Computed values

r2SCAN+rVV10 run on Bi2TeSCl2 (space group P3m1, no. 156) finished: CBM effective mass = 0.59 m_e
r2SCAN+rVV10 run on hexagonal sodium bismuthide (space group P6_3/mmc, no. 194) finished: CBM effective mass = 0.06 m_e